Simulation summary

MoC [P-6m2, hexagonal], (11-20) cleavage, WC-type phase, cut through a 1.46 Å interlayer gap, Mo and C atoms in the outermost plane of each half; PBEsol on rescaled r2SCAN geometries (remark: not checked against measurements); relaxed W_sep (1×1 cell, total for the two surfaces) 7.50 J/m^2; rigid W_sep (both faces together, unrelaxed) 8.46 J/m^2; rigid-block cohesive strength estimated at the separation of maximum traction in r2SCAN 63.4 GPa
GaAs, vacancy–Si complex (V_As–Si_As), total magnetic moment 0 μB for q = 0 and 1 μB for q = -1; r2SCAN meta-GGA (remark: one charge is never the lowest (negative U); such energies were too low in their lab check); vertical photoionization energy for electron emission from charge state -1 0.47 eV; vertical optical emission energy, defect to valence band, charge -1 before capture 0.48 eV
O out-diffusion at the stepped Rh(211) surface, 7 O adatoms per cell (9.9 nm⁻²), the most weakly bound one resurfacing from its preferred site at most 2.15 Å deep to its preferred surface site while the rest remain adsorbed; r2SCAN+rVV10 on rescaled rev-vdW-DF2 geometries (remark: not checked against measurements; the slab may have a lower magnetic state; metastable, as a structure with another adatom moved lies lower; the saddle leads to a state with another adatom moved); overall activation energy (no ZPE) 0.01 eV
dissociation of adsorbed Ta(NH)Cl4 to adsorbed TaCl4 and NH on N-terminated ε-TaN(10-11); harmonic transition-state theory on optB88-vdW//rev-vdW-DF2 (remark: the same calculation in rev-vdW-DF2 missed its lab check on barriers; a bond is so stretched that an adsorbate may be little more than its pieces; the saddle has no imaginary mode on a rigid slab; the barrier may be too low, as DFT didn't follow the whole path); lg(k_fwd/s⁻¹) at 200 °C 3.4; lg(k_fwd/s⁻¹) at 300 °C 5.0; lg(k_fwd/s⁻¹) at 400 °C 6.1
freestanding (-111)-oriented monoclinic ZrO2 (P21/c) thin film with a thickness of 6 cation layers, bare, doped with 1 Al for Zr and 1 F for O per 44 Å² cell, dopants in the middle layers; one-shot HSE06 on r2SCAN+rVV10 orbitals and geometries (remark: not checked against measurements; the k-mesh can miss a band edge); ionization energy of the surface with the higher vacuum level 7.62 eV; IP (surface with the lower vacuum level) 7.58 eV; electron affinity Eea of the termination with the higher vacuum energy 2.46 eV; electron affinity of the surface with the lower vacuum level 2.42 eV; calculated band gap Eg (counting any surface states) 5.16 eV
CoSi [P213, cubic], freestanding 0.62-nm-thick (110)-oriented thin film, 12 layers, Si on both surfaces, cut plane 0.58 Å above the next Co/Si layer, 3.7 H per nm² as an ordered adlayer on the top surface; RPBE on rescaled r2SCAN geometries (remark: this method missed its lab check on elements' work functions); work function Φ averaged over both faces 4.83 eV
rutile TiO2, Os atom occupying a Ti lattice site (Os_Ti), charge +3, spin 1/2, about D2h symmetry, nucleus: Ti with 6 O at 1.91 to 2.09 Å, 3.64 Å from the atom with the most spin, mean of 4 alike; HSE06 hybrid DFT (remark: not checked against measurements; the sign means little, as η is near 1); quadrupole coupling constant eQV_zz/h for titanium-47 -24.0 MHz; EFG asymmetry (Vxx − Vyy)/Vzz 0.92
amorphous indium gallium oxide with an atomic In:Ga ratio of 2:1, O atom (bonded to 2 In and 1 Ga; 2.93 Å from the defect) at an O vacancy holding one H (charge +1; as H on metal; the missing O was bonded to 1 In and 2 Ga; nearest metals Ga at 1.8 Å, Ga at 2.0 Å, In at 2.6 Å, In at 3.3 Å and In at 3.3 Å); HSE06 on r2SCAN geometries (remark: such values missed their lab check; a learned potential made the glass); NQCC C_Q for ¹⁷O 6.35 MHz